First-principles data

MgPd2Sn2 in P-3m1 by r2SCAN => mass density 8.00 g/cc, energy of cohesion 3.83 eV per atom, D(EF) 0.185 per eV per atom
AlCsTe2 in I-4m2 by r2SCAN+rVV10 => mass density 4.79 g/cc, formation energy ΔEcp relative to the most competing phases 62 meV/atom, energy of cohesion 3.32 eV per atom
PdHg2Rb2Br8 in C2/m by r2SCAN+rVV10 => mass density 5.41 g/cc, formation energy ΔEcp relative to the most competing phases -14 meV/atom, energy of cohesion 2.49 eV per atom
uranyl metaborate in C2/c by r2SCAN+rVV10 => mass density 5.27 g/cc, formation energy ΔEcp relative to the most competing phases -12 meV/atom, energy of cohesion 6.85 eV per atom [experiment: density 5.1 g/cm³ (calculated from X-ray cell, X-ray diffraction)]
Pd3CdPbS2 in R-3m by r2SCAN => mass density 8.41 g/cc, energy of cohesion 3.63 eV per atom, D(EF) 0.242 per eV per atom
ScAg4 in I4/m by r2SCAN => mass density 8.92 g/cc, formation energy ΔEcp relative to the most competing phases -12 meV/atom, energy of cohesion 3.29 eV per atom, D(EF) 0.36 per eV per atom
Al2OsTc in Fm-3m by r2SCAN => mass density 10.39 g/cc, formation energy ΔEcp relative to the most competing phases 163 meV/atom, energy of cohesion 5.76 eV per atom, D(EF) 0.76 per eV per atom
AgHgAlSe3 in C2221 by r2SCAN+D4 => mass density 6.25 g/cc, formation energy ΔEcp relative to the most competing phases 6 meV/atom
Ti4ON3 in Pm-3m by r2SCAN => mass density 5.44 g/cc, energy of cohesion 6.59 eV per atom, D(EF) 0.47 per eV per atom
CoZrP2 in P4/nmm by r2SCAN => mass density 6.09 g/cc, energy of cohesion 5.27 eV per atom, D(EF) 0.33 per eV per atom
Nb2BAs in R3m by r2SCAN => mass density 7.58 g/cc, energy of cohesion 6.25 eV per atom, D(EF) 0.145 per eV per atom
BeCaSi in P-6m2 by r2SCAN => mass density 2.24 g/cc, D(EF) 0.35 per eV per atom
AgPdY2 in Fm-3m by PBEsol => mass density 7.46 g/cc, D(EF) 0.74 per eV per atom
KHf3Bi5 in P6/mmm, no spin by r2SCAN+rVV10 => mass density 9.40 g/cc, energy of cohesion 4.02 eV per atom, D(EF) 0.486 per eV per atom
ZnSnAs2 in P-4m2 by r2SCAN => mass density 5.49 g/cc, formation energy ΔEcp relative to the most competing phases -90 meV/atom, energy of cohesion 2.88 eV per atom [experiment: ZnSnAs2 (I-42d): density 5.53 g/cm³ (298 K, pycnometry)]
Ta2O3Cl4 in Pnma by r2SCAN => mass density 4.28 g/cc, formation energy ΔEcp relative to the most competing phases 4 meV/atom, energy of cohesion 5.60 eV per atom
Ba(BH4)I in R3m by r2SCAN => mass density 3.61 g/cc, formation energy ΔEcp relative to the most competing phases -5 meV/atom, energy of cohesion 3.51 eV per atom
anti-CdI2-type Ti2O in P-3m1 by r2SCAN+rVV10 => mass density 5.14 g/cc, formation energy ΔEcp relative to the most competing phases 8 meV/atom, energy of cohesion 6.25 eV per atom, D(EF) 0.31 per eV per atom [experiment: density 5 g/cm³ (hexagonal, X-ray density)]
Heusler Zn2AuCu by r2SCAN => mass density 11.49 g/cc, formation energy ΔEcp relative to the most competing phases 14 meV/atom, energy of cohesion 2.72 eV per atom, D(EF) 0.23 per eV per atom
LaSBr in P4/nmm by r2SCAN+D4 => mass density 4.76 g/cc [experiment: LaSBr (CeSI type, orthorhombic, Pbca): density 4.72 g/cm³ (X-ray density)]
niobium nitride in P-62m by r2SCAN => mass density 7.75 g/cc, formation energy ΔEcp relative to the most competing phases -103 meV/atom, energy of cohesion 6.95 eV per atom, D(EF) 0.12 per eV per atom [experiment: NbN (hexagonal): density 8.43 g/cm³; NbN (phase not stated): cohesive energy 7.51 eV per atom]
bromine pentafluoride in I4 by r2SCAN => mass density 3.21 g/cc, energy of cohesion 1.94 eV per atom [experiment: BrF5 (solid): density 3.09 g/cm³]
Pb7NaS8 in P4/mmm by r2SCAN => mass density 6.98 g/cc, formation energy ΔEcp relative to the most competing phases 9 meV/atom, energy of cohesion 3.48 eV per atom, D(EF) 0.33 per eV per atom
perovskite sodium magnesium hydride by r2SCAN => mass density 1.52 g/cc, formation energy ΔEcp relative to the most competing phases -16 meV/atom, energy of cohesion 2.26 eV per atom